Simulation summary

| formula | symmetry | system | method | remark | result |
|---|---|---|---|---|---|
| Pd30Zn4As | #12 | - | r2SCAN | - | formation energy per atom -0.19 eV per atom |
| Y3Zr4O12F | #146 | - | r2SCAN | - | EST (hole) 0.76 eV; position of the hole polaron level relative to the valence band edge 1.95 eV |
| (001)-oriented Ti2RuAl surface | #51 | slab: large | r2SCAN | - | meta-GGA (r2SCAN) adsorption energy for *Cl -2.05 eV; DFT-r2SCAN OH adsorption energy -1.96 eV; atomic chlorine adsorption energy minus OH adsorption energy from the r²SCAN meta-GGA -0.09 eV |
| RbKNb2O6 | #99 | - | r2SCAN | - | V/N 13.4 Å^3/atom |
| Mg3ZnO4 | #221 | neutral oxygen vacancy | r2SCAN | - | total magnetic moment change ΔM upon vacancy formation 0.00 μB |
| (001)-oriented TlCuMg17Cd5S24 surface | #1 | - | r2SCAN | - | surface energy γ 0.57 J m⁻² |
| (0001)-oriented SrZr2N3 surface | #164 | - | r2SCAN | - | surface energy γ 1.22 J m⁻² |
| BaIn3NbMo11S12 | #6 | - | r2SCAN+rVV10 | - | shear modulus of elasticity 27 GPa; Young's modulus of elasticity 70 GPa |
| CaCdHfS4 | #91 | - | r2SCAN | - | shear modulus of elasticity 24 GPa; Young's modulus of elasticity 65 GPa |
| SrTi2N3 | Immm | - | PBEsol | - | bulk modulus B0 179 GPa |
| Ca2Sb2O7 | #74 | hydrogen interstitial | r2SCAN, against HSE06's band edges | - | donor CTL below the CB minimum 0.06 eV; depth of the defect's deepest level from the nearer band edge 0.06 eV; formation energy of H_i⁺ at the VBM relative to H2 gas -2.01 eV |
| Zn5S3F4 | #20 | - | r2SCAN+rVV10 | - | formation energy with respect to competing phases 43 meV/atom; cohesive energy (E_coh) 3.52 eV per atom |
| LiSr2IrO6 | #87 | - | r2SCAN | - | E(lowest non-FM order) − E(FM) 5 meV per magnetic atom |
| Ni6As7 | #187 | - | r2SCAN | - | V/N 14.9 Å^3/atom |
| KZr2N3 | #139 | - | r2SCAN | - | V/N 15.8 Å^3/atom |
| (101)-oriented Mg2ZnN2 surface | #139 | - | r2SCAN | on (101), C next to Mg, H to Mg and N | Ea(CH4(g) dissociative adsorption, r2SCAN) 0.88 eV; Ea(CH4* dissociation, r2SCAN) 1.01 eV; CH4 dissociation TS energy (r2SCAN) 0.88 eV |